DFT results

amorphous InGaZnO4 of low density (5.53 g/cm³), In atom (bonded to 5 O; to 6 O without the defect; 2.23 Å from the defect) at an O vacancy (charge +2; the missing O was bonded to 1 In and 3 Zn; nearest metals Zn at 2.1 Å, In at 2.2 Å, Zn at 2.7 Å, Zn at 2.8 Å and Ga at 3.3 Å) by HSE06 on r2SCAN geometries (remark: such values missed their lab check, which had only other elements; a learned potential made the glass) → QCC C_Q for In-115 -243 MHz
amorphous InGaZnO_x (In/Ga/Zn molar ratio 5/1/3), In atom (bonded to 5 O; 4.00 Å from the defect) at interstitial H (charge -1; as H on metal; nearest metals In at 2.0 Å, In at 2.0 Å, Zn at 2.4 Å, Zn at 2.8 Å and In at 3.6 Å) by LAK on r2SCAN geometries (remark: such values missed their lab check, which had only other elements; a learned potential made the glass; usually not the lowest form at this charge; the sign means little, as η is near 1) → QCC C_Q for In-115 -171 MHz